First-principles data

## orthorhombic Hf0.5Zr0.5O2(100) on amorphous Al2O3, Hf atom (bonded to 6 O at 2.08 to 2.34 Å; 2.1 Å from the defect's centre; 1.1 Å into the orthorhombic Hf0.5Zr0.5O2 from the interface) at an O vacancy (charge -1; spin moment 1 μB; at the interface) in a stack
PBEsol ΔSCF on HSE06 geometries results
remark: atoms' shifts narrowly missed their lab check; one small model of the interface; the alloy is an ordered stand-in; includes a move of the unpaired electrons, which photoemission may not show; the frozen core made Hf's shifts 21% too large in test molecules
Hf 4f final-state shift relative to the mean line of the defect-free orthorhombic Hf₀.₅Zr₀.₅O₂ interior: -0.64 eV